Simulation summary

Zr2TiPtSi4 in Pm, +2% biaxial strain in the (100) plane, other dimensions held; r2SCAN; density of states within about 0.2 eV of the Fermi level 0.422 states/eV per atom; energy relative to the unstrained cell 11.37 meV/atom; mean in-plane stress, positive in tension 5.322 GPa